First-principles data

Co(acac)3 adsorbed on Co/Si-terminated CoSi(100) precovered with 3.8 I per nm², 1.56 nm² cell, acac: acetylacetonate
functional: optB88-vdW//rev-vdW-DF2
remark: the same calculation in rev-vdW-DF2 missed its lab check on clean surfaces; the search may have missed a lower arrangement of the layer
adsorption energy (negative if bound): -1.65 eV
change in adsorption energy from the clean surface (positive if weaker): 0.67 eV

RhCl(PF3)2 adsorbed on Rh(111) precovered with 23.5 B per nm², 1.57 nm² cell
functional: r²SCAN+rVV10//rev-vdW-DF2
remark: the same calculation in rev-vdW-DF2 missed its lab check on clean surfaces; the surface itself rearranges; a bond is so stretched that an adsorbate may be little more than its pieces; the layer rearranges into a higher form than its reference, and a lower one may exist; it may split as it lands; the layer has a lower arrangement that the search missed; the search may have missed a lower arrangement of the layer; the slab's lower magnetic state isn't used
adsorption energy (negative if bound): -4.31 eV